Calculated properties

an adlayer of chd on Ru(0001), 1.02 nm² cell, chd: 1,3-cyclohexadiene | rev-vdW-DF2 (remark: not checked against measurements; a forced packing, past saturation) | average adsorption energy per adsorbate at a coverage of 3.9 nm⁻² (negative if bound): -1.22 eV | average adsorption energy per adsorbate at a coverage of 4.9 nm⁻² (negative if bound): -0.36 eV
Mo(110) with an adlayer of Zn atoms, slab cell with a surface area of 1.12 nm² | RPBE//rev-vdW-DF2 (remark: not checked against measurements) | average adsorption energy per adsorbate at a coverage of 0.9 nm⁻² (negative if bound): -1.11 eV | average adsorption energy per adsorbate at a coverage of 14.3 nm⁻² (negative if bound): -1.42 eV | average adsorption energy per adsorbate at a coverage of 18.7 nm⁻² (negative if bound): -1.14 eV